reaction RhCp(CO)2* → RhCp(CO)* + CO* on Rh(211); harmonic transition-state theory on rev-vdW-DF2 (remark: this method missed its lab check on barriers; a lower path, on which other bonds change too, may exist; the barrier may be far too high, as the path may not begin at the reactant's lowest pose; it probably has a faster way to split); lg(k_rev/s⁻¹) at 300 °C, site-normalised, unit coverages: 3.9; log10 of the reactive sticking coefficient at 300 °C: 0.0
ALD surface step H2* + F* → HF* + H* on Mo(110) with 7.1 nm⁻² of preadsorbed F, slab area 1.12 × 10⁻¹⁴ cm² per cell; harmonic transition-state theory on r²SCAN+rVV10//rev-vdW-DF2 (remark: the same calculation in rev-vdW-DF2 missed its lab check on clean surfaces' barriers; the layer rearranges into a higher form than its reference, and a lower one may exist; an adsorbed state may be short-lived); lg(k_rev/s⁻¹) at 300 °C, site-normalised, unit coverages: 9.9
MoOCl4* → MoCl4* + O* on the Si-terminated Mo5Si3(110) surface; harmonic transition-state theory on RPBE//rev-vdW-DF2 (remark: a bond is so stretched that an adsorbate may be little more than its pieces; it probably has a faster way to split; further bonds break past the saddle); lg(k_rev/s⁻¹) at 300 °C, site-normalised, unit coverages: 1.1
SiCl2(ads) → SiCl(ads) + Cl(ads) on Si-terminated tetragonal MoSi2(112); harmonic transition-state theory on rev-vdW-DF2 (remark: this method missed its lab check on barriers; the surface itself rearranges); lg(k_rev/s⁻¹) at 300 °C, site-normalised, unit coverages: 7.3
the reaction SiH4* → SiH3* + H* on Ru(0001) precovered with 11.8 Si per nm², 1.02 nm² cell; harmonic transition-state theory on optB88-vdW//rev-vdW-DF2 (remark: the same calculation in rev-vdW-DF2 missed its lab check on clean surfaces' barriers; the surface itself rearranges; the layer rearranges into a lower form than its reference; the layer has a lower arrangement that the search missed); lg(k_rev/s⁻¹) at 300 °C, site-normalised, unit coverages: -1.5
reaction Al(hfac)(CH3)* → Al(CH3)* + hfac* on Al-terminated θ-CuAl2(001), hfac: hexafluoroacetylacetonate; harmonic transition-state theory on optB88-vdW//rev-vdW-DF2 (remark: the same calculation in rev-vdW-DF2 missed its lab check on barriers; the surface itself rearranges; the saddle has no imaginary mode on a rigid slab; the barrier may be too low, as DFT didn't follow the whole path); lg(k_rev/s⁻¹) at 300 °C, site-normalised, unit coverages: 2.7
surface reaction Al(CH3)(ads) + H(ads) → Al(ads) + CH4(ads) on Al-terminated RuAl(100); harmonic transition-state theory on rev-vdW-DF2 (remark: this method missed its lab check on barriers); lg(k_rev/s⁻¹) at 300 °C, site-normalised, unit coverages: -2.8
MoO2(NH)Br* + H* → MoO2(NH)* + HBr* on the Mo/N-terminated β-Mo2N(001) surface; harmonic transition-state theory on rev-vdW-DF2 (remark: this method missed its lab check on barriers; only an estimate, as no saddle converged); lg(k_rev/s⁻¹) at 300 °C, site-normalised, unit coverages: 7.1